1. BiSb₃Se₂Te₄ [Pm], two-dimensional structure, layer count 1: SevenNet-l3i5+D3(BJ) (machine-learned potential) ΔEf -0.13 eV atom⁻¹
2. Cu₂As [P4/nmm]: LDA electronic DOS in a window of about ±0.2 eV centered on the Fermi energy 0.360 states/eV per atom
3. CdZn₂SSe₂ [P3m1], (112̄0) slab, 6.0 Å thin film: SevenNet-l3i5 (machine-learned potential) γ_surf 0.37 J/m2
4. W2MoN3 [P-6m2], neutral W vacancy, under +2% of biaxial strain in the (0001) plane, 24-atom cell: LDA electronic DOS in a window of about ±0.4 eV centered on the Fermi energy 0.461 states/eV per atom
5. ZrTiVN₃ [P3m1]: MACE-MPA-0 (machine-learned potential) ΔEf -1.47 eV atom⁻¹
6. ZrTiO₄ [I4̄m2], (1 0 0) slab, 5.9 Å thin film: PBE ionization potential (IP) 6.63 eV
7. Fe2CoNi [Pmmm], (110) surface, 6.1 Å film: EAM (force field) γ_surf 1.59 J/m2
8. ZrTiSe₄ [P2/m], neutral native Zr interstitial, +2.4% biaxial strain in the (100) plane, 24-atom supercell: PBE+D3(BJ) electronic DOS in a window of about ±0.4 eV centered on the Fermi energy 0.465 states/eV per atom